{"compound": "AlVO3 (01-12)", "space_group": "#148", "method": "r2SCAN meta-GGA", "remark": "on (01−12), C next to V, H to O and V", "r2SCAN E_act for surface dissociation of CH4 (gas-phase initial state) [eV]": 1.01, "ΔE‡_diss(CH4*, r²SCAN) [eV]": 1.30, "transition-state energy E_TS for dissociative adsorption of CH4 (r²SCAN) [eV]": 1.01}
{"compound": "NiB4 (10-11)", "space_group": "#166", "method": "r2SCAN meta-GGA", "remark": "on (10−11), next to B", "r2SCAN E_act for surface dissociation of CH4 (gas-phase initial state) [eV]": 0.81, "energy of dissociatively adsorbed CH4 with adjacent fragments, using the r²SCAN functional [eV]": -1.33, "transition-state energy E_TS for dissociative adsorption of CH4 (r²SCAN) [eV]": 0.81}
{"compound": "BaLa2O4", "space_group": "Cmcm", "system": "(130) surface", "method": "r2SCAN meta-GGA", "remark": "on (130), C next to Ba and La, H to La and O", "r2SCAN E_act for surface dissociation of CH4 (gas-phase initial state) [eV]": 0.60, "ΔE‡_diss(CH4*, r²SCAN) [eV]": 0.74, "transition-state energy E_TS for dissociative adsorption of CH4 (r²SCAN) [eV]": 0.60}
{"compound": "Li2PtSi3 (10-10)", "space_group": "#194", "method": "r2SCAN meta-GGA", "remark": "on (10−10), C next to Li, H to Li and Si", "r2SCAN E_act for surface dissociation of CH4 (gas-phase initial state) [eV]": 1.67, "ΔE‡_diss(CH4*, r²SCAN) [eV]": 1.75, "transition-state energy E_TS for dissociative adsorption of CH4 (r²SCAN) [eV]": 1.67}
{"compound": "ThNbGe (0 0 1)", "space_group": "#129", "method": "r2SCAN meta-GGA", "remark": "on (001), next to Th", "r2SCAN E_act for surface dissociation of CH4 (gas-phase initial state) [eV]": 0.89, "transition-state energy E_TS for dissociative adsorption of CH4 (r²SCAN) [eV]": 0.89, "energy of dissociatively adsorbed CH4 with adjacent fragments, using the r²SCAN functional [eV]": -0.82}
{"compound": "MgPtTe (1 1 0)", "space_group": "#216", "method": "r2SCAN meta-GGA", "remark": "on (110), next to Pt", "r2SCAN E_act for surface dissociation of CH4 (gas-phase initial state) [eV]": 0.96, "ΔE‡_diss(CH4*, r²SCAN) [eV]": 1.06, "transition-state energy E_TS for dissociative adsorption of CH4 (r²SCAN) [eV]": 0.96, "energy of dissociatively adsorbed CH4 with adjacent fragments, using the r²SCAN functional [eV]": 0.27}
{"compound": "ZrRuTe (1 1 0)", "space_group": "#216", "method": "r2SCAN meta-GGA", "remark": "on (110), C next to Ru and Zr, H to Ru", "r2SCAN E_act for surface dissociation of CH4 (gas-phase initial state) [eV]": 0.32, "ΔE‡_diss(CH4*, r²SCAN) [eV]": 0.58, "transition-state energy E_TS for dissociative adsorption of CH4 (r²SCAN) [eV]": 0.32}
{"compound": "ZrVGe (0 0 1)", "space_group": "#129", "method": "r2SCAN meta-GGA", "remark": "on (001), next to Zr", "r2SCAN E_act for surface dissociation of CH4 (gas-phase initial state) [eV]": 0.56, "ΔE‡_diss(CH4*, r²SCAN) [eV]": 0.76, "transition-state energy E_TS for dissociative adsorption of CH4 (r²SCAN) [eV]": 0.56, "energy of dissociatively adsorbed CH4 with adjacent fragments, using the r²SCAN functional [eV]": -0.52}
{"compound": "gamma-LiAlO2 (1 0 0)", "method": "r2SCAN meta-GGA", "remark": "on (100), C next to Al, H to Li and O", "r2SCAN E_act for surface dissociation of CH4 (gas-phase initial state) [eV]": 0.86, "ΔE‡_diss(CH4*, r²SCAN) [eV]": 1.07, "transition-state energy E_TS for dissociative adsorption of CH4 (r²SCAN) [eV]": 0.86}
{"compound": "SrO", "space_group": "R-3m", "system": "(01-12) surface", "method": "r2SCAN meta-GGA", "remark": "on (01−12), C next to Sr, H to O and Sr", "r2SCAN E_act for surface dissociation of CH4 (gas-phase initial state) [eV]": 0.28, "ΔE‡_diss(CH4*, r²SCAN) [eV]": 0.50, "transition-state energy E_TS for dissociative adsorption of CH4 (r²SCAN) [eV]": 0.28}
{"compound": "Mg4CrRhV6O16 (10-11)", "space_group": "#166", "method": "r2SCAN meta-GGA", "remark": "on (10−11), with the saddle 0.34 eV below the gas", "r2SCAN E_act for surface dissociation of CH4 (gas-phase initial state) [eV]": 0.00}
{"compound": "Sr4TiO6 (11-20)", "space_group": "#167", "method": "r2SCAN meta-GGA", "remark": "on (11−20), C next to Sr, H to O and Sr", "r2SCAN E_act for surface dissociation of CH4 (gas-phase initial state) [eV]": 0.60, "ΔE‡_diss(CH4*, r²SCAN) [eV]": 0.78, "transition-state energy E_TS for dissociative adsorption of CH4 (r²SCAN) [eV]": 0.60}
{"compound": "Na18LiMg17RhBi17 (0 0 1)", "space_group": "#6", "method": "r2SCAN meta-GGA", "remark": "on the second side of (001), next to Rh", "r2SCAN E_act for surface dissociation of CH4 (gas-phase initial state) [eV]": 0.51, "ΔE‡_diss(CH4*, r²SCAN) [eV]": 0.63, "transition-state energy E_TS for dissociative adsorption of CH4 (r²SCAN) [eV]": 0.51, "energy of dissociatively adsorbed CH4 with adjacent fragments, using the r²SCAN functional [eV]": -1.01}
{"compound": "RhBi4 (1 1 1)", "space_group": "#70", "method": "r2SCAN meta-GGA", "remark": "on the RhBi side of (111), next to Rh", "r2SCAN E_act for surface dissociation of CH4 (gas-phase initial state) [eV]": 0.68, "ΔE‡_diss(CH4*, r²SCAN) [eV]": 0.87, "transition-state energy E_TS for dissociative adsorption of CH4 (r²SCAN) [eV]": 0.68, "energy of dissociatively adsorbed CH4 with adjacent fragments, using the r²SCAN functional [eV]": 0.43}
{"compound": "Nd8O9Se3 (0 0 1)", "space_group": "#12", "method": "r2SCAN meta-GGA", "remark": "on (001), C next to Nd, H to O", "r2SCAN E_act for surface dissociation of CH4 (gas-phase initial state) [eV]": 1.41, "ΔE‡_diss(CH4*, r²SCAN) [eV]": 1.56, "transition-state energy E_TS for dissociative adsorption of CH4 (r²SCAN) [eV]": 1.41, "energy of dissociatively adsorbed CH4 with adjacent fragments, using the r²SCAN functional [eV]": 1.32}
{"compound": "Mg13RuRh6Cu21In (0001)", "space_group": "#146", "method": "r2SCAN meta-GGA", "remark": "on the Mg6In side of (0001), next to Ru", "r2SCAN E_act for surface dissociation of CH4 (gas-phase initial state) [eV]": 0.33, "ΔE‡_diss(CH4*, r²SCAN) [eV]": 0.49, "transition-state energy E_TS for dissociative adsorption of CH4 (r²SCAN) [eV]": 0.33}
{"compound": "orthorhombic Sr2Ge (0 1 0)", "space_group": "#62", "method": "r2SCAN meta-GGA", "remark": "on (010), C next to Sr, H to Ge and Sr", "r2SCAN E_act for surface dissociation of CH4 (gas-phase initial state) [eV]": 0.90, "ΔE‡_diss(CH4*, r²SCAN) [eV]": 1.04, "transition-state energy E_TS for dissociative adsorption of CH4 (r²SCAN) [eV]": 0.90, "energy of dissociatively adsorbed CH4 with adjacent fragments, using the r²SCAN functional [eV]": -0.58}
{"compound": "cubic Zn2Ti3O8 (1 0 0)", "method": "r2SCAN meta-GGA", "remark": "on (100), C next to Zn, H to O and Zn", "r2SCAN E_act for surface dissociation of CH4 (gas-phase initial state) [eV]": 1.11, "ΔE‡_diss(CH4*, r²SCAN) [eV]": 1.28, "transition-state energy E_TS for dissociative adsorption of CH4 (r²SCAN) [eV]": 1.11}
{"compound": "RhBi3 (1 1 0)", "space_group": "#204", "method": "r2SCAN meta-GGA", "remark": "on the first side of (110), next to Rh", "r2SCAN E_act for surface dissociation of CH4 (gas-phase initial state) [eV]": 1.13, "ΔE‡_diss(CH4*, r²SCAN) [eV]": 1.24, "transition-state energy E_TS for dissociative adsorption of CH4 (r²SCAN) [eV]": 1.13, "energy of dissociatively adsorbed CH4 with adjacent fragments, using the r²SCAN functional [eV]": 0.87}
{"compound": "Hf2Nb3CuSi3 (1 0 1)", "space_group": "#62", "method": "r2SCAN meta-GGA", "remark": "on (101), next to Hf and Nb", "r2SCAN E_act for surface dissociation of CH4 (gas-phase initial state) [eV]": 0.41, "ΔE‡_diss(CH4*, r²SCAN) [eV]": 0.68, "transition-state energy E_TS for dissociative adsorption of CH4 (r²SCAN) [eV]": 0.41, "energy of dissociatively adsorbed CH4 with adjacent fragments, using the r²SCAN functional [eV]": -0.22}
{"compound": "IrPt4Cu9Ga2", "space_group": "I4/mmm", "system": "(111) surface", "method": "r2SCAN meta-GGA", "remark": "on (111), next to Ir", "r2SCAN E_act for surface dissociation of CH4 (gas-phase initial state) [eV]": 0.21, "ΔE‡_diss(CH4*, r²SCAN) [eV]": 0.31, "transition-state energy E_TS for dissociative adsorption of CH4 (r²SCAN) [eV]": 0.21}
{"compound": "Y2Ni2Sn (1 1 2)", "space_group": "#71", "method": "r2SCAN meta-GGA", "remark": "on (112), C next to Y, H to Ni and Y", "r2SCAN E_act for surface dissociation of CH4 (gas-phase initial state) [eV]": 0.70, "ΔE‡_diss(CH4*, r²SCAN) [eV]": 0.92, "transition-state energy E_TS for dissociative adsorption of CH4 (r²SCAN) [eV]": 0.70}
{"compound": "CaMgSi2N4 (0 1 0)", "space_group": "#7", "method": "r2SCAN meta-GGA", "remark": "on (010), C next to Ca, H to Ca and N", "r2SCAN E_act for surface dissociation of CH4 (gas-phase initial state) [eV]": 0.55, "ΔE‡_diss(CH4*, r²SCAN) [eV]": 0.72, "transition-state energy E_TS for dissociative adsorption of CH4 (r²SCAN) [eV]": 0.55}
{"compound": "Li10RhIrPd8In12 (1 1 0)", "space_group": "#216", "method": "r2SCAN meta-GGA", "remark": "on the Li4RhIrPd4In6 side of (110), C next to Ir and Li, H to Ir", "r2SCAN E_act for surface dissociation of CH4 (gas-phase initial state) [eV]": 0.68, "ΔE‡_diss(CH4*, r²SCAN) [eV]": 0.82, "transition-state energy E_TS for dissociative adsorption of CH4 (r²SCAN) [eV]": 0.68, "energy of dissociatively adsorbed CH4 with adjacent fragments, using the r²SCAN functional [eV]": -0.20}